First-principles data

Crystal & Symmetry & System & Theory & Remark & Result & lab value \\
\hline
RbLiHfTe3 & Cmcm & - & r2SCAN, of the electrons alone & - & index of refraction 2.922; optical birefringence 1.081 & - \\
CsRu2As2 & I4/mmm & - & r2SCAN meta-GGA & - & magnetic moment 0.00 μB per atom & - \\
PdGeS3 & C2/m & - & HSE06 hybrid DFT & - & magnetic moment 0.00 μB per atom & - \\
SnMoO4 & I41/a & - & r2SCAN meta-GGA & - & hole effective mass in the heaviest direction 2.56 m₀; VB1–VB2 splitting at the VBM 0.76 eV; smallest splitting between the lowest and next conduction bands near the conduction band minimum 0.43 eV; smallest separation ΔE_min to the next band for near-edge hole states 0.34 eV & - \\
Ac2CoFeO6 & Fm-3m & - & r2SCAN+U & - & smallest separation ΔE_min to the next band for near-edge hole states 0.00 eV; lowest hole effective mass in any crystal direction 3.56 m₀; hole effective mass in the heaviest direction 3.56 m₀; VB1–VB2 splitting at the VBM 0.00 eV & - \\
TlAgO2 & R-3m & - & r2SCAN+rVV10 & - & average volume per atom 16.0 Å³ per atom & - \\
TiNiP & Pnma & - & DFT (PBEsol) & - & formation enthalpy -1.18 eV per atom & - \\
ZnBN & P-3m1 & species: O2 & r2SCAN+rVV10 & - & energy liberated on incorporation of O2 6.66 eV per molecule; first-step gravimetric O2 capacity 17.7 % & - \\
Pt2TiGa & I4/mmm & - & r2SCAN meta-GGA & - & magnetic moment 0.21 μB per atom & - \\
Sr2TiGeO6 & P4/mmm & - & r2SCAN meta-GGA & - & mass per unit volume 5.67 g/cc; E_compound − E_competing phases 31 meV per atom; crystal binding energy relative to isolated atoms 5.88 eV per atom & - \\
InOI & Pmmn & - & HSE06 with spin-orbit coupling & - & difference between the direct and fundamental band gaps (HSE06+SOC) 0.13 eV; decrease in the HSE06 bandgap on including SOC 0.19 eV & - \\
YSiTe3 & R-3 & - & HSE06 hybrid DFT & - & calculated Eg (direct) 1.83 eV & - \\
TiMo2 & I4/mmm & - & r2SCAN+D4 & - & magnetic moment 0.00 μB per atom & - \\
Zn4TeCl6 & P63mc & - & HSE06 hybrid DFT & - & calculated Eg (direct) 4.61 eV; calculated fundamental gap including spin–orbit effects 4.43 eV & - \\
K3MoO3(PO4) & C2/m & - & HSE06 hybrid DFT & - & calculated band gap 4.90 eV & - \\
YbCuAl & P-62m & - & PBEsol, quasi-harmonic to first order & - & mean linear CTE (300–1000 K, PBEsol) 16.3 10⁻⁶/K; direction-averaged linear CTE at 300 K from PBEsol 15.4 10⁻⁶/K; Grüneisen γ (PBEsol, 300 K) 1.55 & - \\
CaSn3 & Pm-3m & - & r2SCAN meta-GGA & - & mass per unit volume 6.18 g/cc; E_compound − E_competing phases 53 meV per atom; crystal binding energy relative to isolated atoms 3.32 eV per atom; density of states at the Fermi level 0.24 per eV per atom & density = 5.989 g/cm³ (298 K) \\
Cs2Au3TlSb2 & P-3m1 & - & DFT (PBEsol) & - & average volume per atom 39.4 Å³ per atom & - \\
KAgTe & P4/nmm & - & HSE06 hybrid DFT & - & calculated Eg (direct) 1.66 eV & - \\
Pt3P2S8 & P-3m1 & - & r2SCAN+D4 & - & minimum optical phonon frequency at q = 0 72 1/cm; highest phonon frequency at Γ with the non-analytical term correction 762 1/cm; smallest principal static dielectric constant 6.26 & - \\
Pd2HgH2 & I4/mmm & - & r2SCAN meta-GGA & - & mass per unit volume 12.16 g/cc; E_compound − E_competing phases 42 meV per atom; crystal binding energy relative to isolated atoms 2.77 eV per atom; density of states at the Fermi level 0.196 per eV per atom & - \\
Cs2Te4O9 & R3m & - & HSE06 hybrid DFT & - & calculated band gap 1.97 eV & - \\
BaLa2SiN4 & I-42d & - & r2SCAN meta-GGA & without LO-TO splitting & highest phonon wavenumber at q = 0 (without LO–TO splitting) 681 1/cm & - \\
Ba3Co(CN)3 & P63/m & temperature: 300 & Boltzmann equation in PET-MAD, on a structure that the potential relaxed and DFT didn't & - & MLIP-BTE fraction of phonon thermal conductivity arising from intermode tunneling at 300 K 9 %; MLIP-BTE ratio of four-phonon to total scattering for heat-conducting modes at T = 300 K 22 %; MFP below which phonons contribute 50% of κ_lat at 300 K (ML potential, BTE) 21.4 nm & - \\